compound & symmetry & method & net magnetic moment μ [μ_B/atom] \\
\hline
Ta4W3 & I4/mmm & r2SCAN & 0.00 \\
Cs2NiAs2 & Pmma & r2SCAN & 0.00 \\
NaLaTi2O6 & I-42m & HSE06 & 0.00 \\
Pt3Sc2S6 & C2/m & r²SCAN+D4 & 0.00 \\
Mn2NCl & R-3m & PBE & 0.00 \\
sulvanite-type copper tantalum sulfide & - & HSE06 & 0.00 \\
NaFeO3 & Pmc2_1 & HSE06 & 0.00 \\
ZnBe2N2 & P6_3mc & HSE06 & 0.00 \\
BaCaPb & F-43m & HSE06 & 0.00 \\
LaIrPH & P4/nmm & r2SCAN & 0.00 \\
Sr2ZrCl8 & P21/c & r²SCAN+rVV10 & 0.00 \\
MnHPO3 & R-3 & r²SCAN+U & 0.00 \\